Simulation summary

compound; space group; system; theory; result
Cu2FeF6; C2/c, no. 15; -; r2SCAN+U; mean atomic volume 11.6 Å^3/atom
Ba3SrZn2Ir2O12; Pn-3m, no. 224; -; r2SCAN; "energy lowering from the trial's own spin structure to the most stable one found, whether collinear or non-collinear 1.8 meV per magnetic atom; noncollinear stabilization energy with the crystal structure held fixed 0.0 meV per magnetic atom; energy gain of noncollinear order over the lowest collinear state 0.0 meV per magnetic atom; stabilisation energy of non-coplanar magnetic order with respect to the lowest-energy planar or collinear order 0.0 meV per magnetic atom; ΔE = E(FM) − E(lowest order, noncollinear included) 56 meV per magnetic atom; magnetization allowing for noncollinear spins 0.00 T"
TiMo2Fe2Ru4Zn2Sb; I4/mmm, no. 139; (001) surface; r2SCAN; work function φ 4.07 eV
BaSiBi; C2/m; -; r2SCAN; mean atomic volume 33.9 Å^3/atom
LiMgH3; C2/m, no. 12; -; r2SCAN; "shear modulus 18 GPa; tensile modulus 46 GPa"
rocksalt CrS; -; -; r2SCAN; "shear modulus 54 GPa; tensile modulus 137 GPa"
BaFe2TiO6; P3m1, no. 156; -; r2SCAN+U; "ρ 5.48 g cm⁻³; ΔE vs. competing phases 36 meV atom⁻¹"
LiNbCrB6; P63/mmc, no. 194; non-spin-polarized; r2SCAN; formation energy -0.49 eV/atom